Simulation summary

crystal & space group & system & theory & result & experiment \\
\hline
In2Sn3S3Te3 & No. 160 & using the In2Ge3S3Te3 cell parameters & LDA & electronic DOS in a window of about ±0.4 eV centered on the Fermi energy 0.308 states/eV per atom & - \\
chalcopyrite CuGaSe2 & - & sheared by +3.6% between the [110] and [001] axes & HSE06 & calculated energy gap 1.3 eV & unstrained CuGaSe2 (chalcopyrite, I-42d): band gap = 1.68 eV \\